{"compound": "amorphous SiO2 with 4.1 Si-CH3 per nm²", "system": "C atom (in C3H6O2; bonded to 3 H and C) of reacted EtCOOH (turned into C4H9O2 (with CH3 from the slab, on Si)), coverage 0.69 per nm²", "method": "PBEsol ΔSCF on r2SCAN+rVV10 geometries", "remark": "not checked against measurements; one small patch, and a learned potential made the glass; other products may be lower", "core-level C 1s binding-energy shift (relative to C bonded to 3 H and C in gaseous EtCOOH) [eV]": -1.17}